Computed values

crystal	space group	system	method	mean IS (vs. InSb) [mm/s]
SmFeSb3	Pbcm	121Sb Mössbauer spectrum	DFT (r2SCAN)	-0.41